CsZnInCl6 (space group P312) by HSE06 hybrid DFT → theoretical minimum direct band gap 5.181 eV, orientationally averaged effective hole mass (harmonic average) 2.683 m₀
monoclinic MgCd3S3Se (space group Cm, no. 8) by HSE06 hybrid DFT → theoretical minimum direct band gap 2.211 eV
NaGeP (space group P63mc), (11-20) surface, 3.6 Å film by HISS → theoretical minimum direct band gap 1.757 eV
tetragonal Ga3NP2 (space group I-4m2, no. 119), (100) surface plane, thickness t = 3.6 Å by HSEsol → theoretical minimum direct band gap 1.949 eV
trigonal Ga3BN2P2 (space group P3m1, no. 156), (11-20) surface plane, thickness t = 6.7 Å by WC → theoretical minimum direct band gap 1.218 eV
monoclinic Zn2SiF8 (space group C2/m, no. 12), (100) surface plane, thickness t = 8.7 Å by r2SCAN+D3(BJ) → theoretical minimum direct band gap 5.125 eV
InAl3P4 (space group Cm), (010) surface, 3.9 Å film by HISS → theoretical minimum direct band gap 3.403 eV
lisiguangite (CuPtBiS3), (001) surface plane, thickness t = 18.7 Å by HSE06 hybrid DFT → theoretical minimum direct band gap 1.569 eV
MgCdZn2Te4 (space group P3m1) by HISS → theoretical minimum direct band gap 2.366 eV
wurtz-stannite Li2CdGeS4 by DFT (PBEsol) → theoretical minimum direct band gap 2.282 eV; vs experiment: band gap 3.15 eV
half-Heusler ZrIrAs, (110) surface plane, thickness t = 17.2 Å by HSE12s → theoretical minimum direct band gap 0.367 eV
rhombohedral SrGeF6 (strontium hexafluorogermanate) (space group R-3m, no. 166), (11-20) surface plane, thickness t = 10.7 Å by HSEsol → theoretical minimum direct band gap 8.163 eV
HfS2 (space group Fd-3m), (001) surface, 5.1 Å film by HSE06 hybrid DFT → theoretical minimum direct band gap 2.567 eV
tetragonal Na2InGaSe4 (space group I-4, no. 82) by HSE06 hybrid DFT → theoretical minimum direct band gap 2.592 eV
SrCa5O6 (space group C2/m) by SOGGA → theoretical minimum direct band gap 3.659 eV
trigonal BaMg2P2O8 (space group P-3, no. 147), (10-11) surface plane, thickness t = 4.0 Å by HISS → theoretical minimum direct band gap 6.594 eV